Simulation summary

Crystal  Case  Method  Remark  Result
O-deficient orthorhombic Pca2_1 HfO2 with uncompensated vacancies on 1.56% of the O sites  (111) thin film biaxially strained by 0%, Hf32O63 simulation cell, single-domain state, x_1 along the long axis, x_3 along P measured from fluorite  LDA  not checked against measurements  d33,f along the film normal -1.36 pm/V
wurtzite AlN with Be on 8.33% of the cation sites and Ti on 8.33% of the cation sites  stress-free, one quasi-random Al40Be4Ti4N48 cell  LDA  -  open-circuit longitudinal sound velocity along the c axis 10.19 km/s
the reaction Mo(N(CH3)2)4(g) + 2 CH3CH(CH3)OH(g) → Mo(s) + 2 CH3C(CH3)O(g) + 4 HN(CH3)2(g)  -  CCSD(T) with measured sublimation enthalpies  -  298 K reaction enthalpy -0.86 eV
reaction 1/2 [RhCl(PF3)2]2(g) + 2 AlI3(g) → RhAl(s) + AlClI2(g) + 2 PF3(g) + 2 I2(g)  -  optB88-vdW//rev-vdW-DF2  this method missed its lab check, putting depositions too far uphill  electronic reaction energy ΔE_r 1.75 eV; ΔG_rxn (200 °C, each gas at 1 bar) -0.13 eV; ΔG_rxn (300 °C, each gas at 1 bar) -0.48 eV; ΔG_rxn (400 °C, each gas at 1 bar) -0.83 eV